When octafluorocyclobutane adsorbed on bare monoclinic HfO2(-111) (coverage 0.76 per nm², intact) is calculated with r2SCAN+rVV10, the shortest adsorbate–surface F–Hf distance is 2.61 Å and the maximum change in C–F bond length upon adsorption is 0.023 Å.